{"formula": "zinc-blende BeSe", "case": "+3% [110]/[001] shear strain", "xc": "r²SCANh", "theoretical band gap [eV]": 3.48, "measured": "unstrained BeSe (adamantine, F-43m): band gap = 4.3 eV (300 K)"}
{"formula": "In3AlSb4", "sg": "Pm", "xc": "r²SCAN", "hole mass (harmonic mean over directions) [m_e]": 0.083}
{"formula": "AlB5N6", "sg": "P3m1", "case": "[1-100] axis strained by +2%, remaining dimensions unchanged", "xc": "r²SCAN+D3(BJ)", "theoretical band gap [eV]": 4.00}
{"formula": "tetragonal SiS2", "sg": "I-42d", "case": "-1.5% biaxial strain in the (001) plane", "xc": "PET-OMat-S (machine-learned potential)", "lowest optical phonon at the zone centre (negative if imaginary) [cm⁻¹]": 110.1}
{"formula": "FeO6Pb2Ta", "sg": "Fm-3m", "case": "ferromagnetically ordered", "xc": "revTPSS", "remark": "doubtful: it includes the strain energy of another functional's geometry", "energy of formation [eV/atom]": -1.75}
{"formula": "Ge2Pt2Th", "sg": "P4/nmm", "xc": "PBEsol", "bulk modulus [GPa]": 165}
{"formula": "cubic F6Rb2Si", "case": "uniaxially strained by +1% along [001]", "xc": "PBE", "volume [Å³/atom]": 18.0}
{"formula": "BiCuF4", "sg": "Cmmm", "xc": "RPBE", "remark": "doubtful: it relaxed to a cell whose proportions differ from the given one's by over 8%", "volume [Å³/atom]": 16.7}